First-principles data

r²SCAN run on MgPd₈Sb₂ (001) surface in Immm finished: vacuum work function = 4.82 eV
r²SCAN run on Ni₈Al₂P (116) surface in I4/mmm, spin polarization neglected finished: vacuum work function = 4.92 eV
r²SCAN run on Th in Fm-3m, (111) surface finished: vacuum work function = 3.52 eV [measured: Th (Fm-3m): work function = 3.5 eV (photoelectric)]
r²SCAN+rVV10 run on NaTi₅O₄ (0001) surface in P6₃/mmc finished: vacuum work function = 2.82 eV
r²SCAN run on A15 V3Pt in Pm-3n, (111) surface finished: vacuum work function = 4.06 eV
r²SCAN run on Ti₂₉N₃₅ (001) surface in P1̄ finished: vacuum work function = 3.83 eV
r²SCAN run on CaNi8Zn4 in I4/mmm, (100) surface, no spin finished: vacuum work function = 4.13 eV
r²SCAN run on LaPd₂Pb (001) surface in Pmma finished: vacuum work function = 3.66 eV
r²SCAN+rVV10 run on Na₅Bi₆Te₁₂ (0001) surface in P3̄m1 finished: vacuum work function = 5.80 eV
r²SCAN run on CuBe₃ (303̄1) surface in P6₃/mmc finished: vacuum work function = 4.98 eV
r²SCAN run on tetragonal Mo5Si3 in I4/mcm, (101) surface finished: vacuum work function = 4.43 eV
r²SCAN+D4 run on LiTe in Pmmn, (001) surface finished: vacuum work function = 5.79 eV
r²SCAN run on Ru₅ZnAl₇ (114) surface in P1̄ finished: vacuum work function = 4.77 eV
r²SCAN run on LaIr₂Al₉ (101̄0) surface in P6/mmm finished: vacuum work function = 3.76 eV
r²SCAN run on VOsB₄ (001) surface in Pmma finished: vacuum work function = 4.69 eV
r²SCAN run on Ru₃Nb₅O₁₆ (101) surface in P4̄2₁m finished: vacuum work function = 5.45 eV